When rock-salt EuO is calculated with DFT-r2SCAN (remark: doubtful), the density of states within about 0.4 eV of the Fermi level is 0.630 states/eV per atom and the spin polarisation near the Fermi level is 83.00 %.

When the Pb$_{\mathrm{Sn}}$ defect in Fe$_3$Sn [P6$_3$/mmc] (x_Pb = 16.7%) is calculated with DFT-PBEsol, the density of states within about 0.4 eV of the Fermi level is 0.737 states/eV per atom, the spin polarisation near the Fermi level is -19.62 %, the net spin moment of the cell is 40.05 μB and the largest spin moment on one atom is 2.247 μB.

When WMoIrCo4Cu [Pm] is calculated with DFT-PBEsol, the density of states within about 0.4 eV of the Fermi level is 0.895 states/eV per atom and the energy of mixing from WMoIrCo5 and WMoIrCu5 in the Amm2 structure is 24.36 meV/atom.

When the Nb$_{\mathrm{Ti}}$ defect (3-fold site) in alpha-Ti$_3$AlC$_2$ (x_Nb = 5.56%) is calculated with DFT-PBE, the density of states within about 0.4 eV of the Fermi level is 0.328 states/eV per atom.

We ran DFT-PBEsol on the Va$_{\mathrm{Hf}}^{0}$ defect in HfTiN [Pmn2$_1$] (cell size N$_{atoms}$ = 24) and found that its density of states within about 0.4 eV of the Fermi level is 0.616 states/eV per atom.

We ran WC on a 2D slab of WTiTe$_4$ and found that its density of states within about 0.4 eV of the Fermi level is 0.762 states/eV per atom.

We ran DFT-PBEsol on C substituting for B in MgTiB4 [P6/mmm] (25% C) and found that its density of states within about 0.4 eV of the Fermi level is 0.248 states/eV per atom.

We ran PBE+D3(BJ) on the Br$_{\mathrm{Se}}$ defect in NbWSe$_2$Te$_2$ [P$\bar{6}$m2] (1 out of 8) and found that its density of states within about 0.4 eV of the Fermi level is 0.593 states/eV per atom.